DFT results

tetragonal Sc2FeH2 (I4/mmm)
functional: r2SCAN
density: 3.94 g/cc
ΔE vs. competing phases: 156 meV per atom
cohesive energy per atom: 3.82 eV per atom
N(E_F): 0.73 per eV per atom

cubic BeSc2S4 (Fd-3m)
functional: r2SCAN
density: 2.84 g/cc
ΔE vs. competing phases: 76 meV per atom
cohesive energy per atom: 5.22 eV per atom

hexagonal Ru3B5 (P-6m2)
functional: r2SCAN
density: 8.08 g/cc
ΔE vs. competing phases: 6 meV per atom
cohesive energy per atom: 6.56 eV per atom
N(E_F): 0.23 per eV per atom

hexagonal CdXe3 (P63/mmc)
functional: r2SCAN+rVV10
density: 3.87 g/cc
ΔE vs. competing phases: 279 meV per atom
cohesive energy per atom: 0.18 eV per atom

tetragonal AgGaCl5 (I-4)
functional: r2SCAN+rVV10
density: 3.57 g/cc
ΔE vs. competing phases: 20 meV per atom
cohesive energy per atom: 2.84 eV per atom
N(E_F): 0.14 per eV per atom

tetragonal LiBF4 (I-4)
functional: r2SCAN
density: 1.77 g/cc
ΔE vs. competing phases: 8 meV per atom
cohesive energy per atom: 5.04 eV per atom
lab value: LiBF4 (orthorhombic): density = 1.967 g/cm³

cubic KYOsH6 (F-43m)
functional: r2SCAN
density: 5.51 g/cc
ΔE vs. competing phases: -29 meV per atom

monoclinic LiGa(CN2)2 (C2/m)
functional: r2SCAN+D4
density: 3.22 g/cc
ΔE vs. competing phases: 92 meV per atom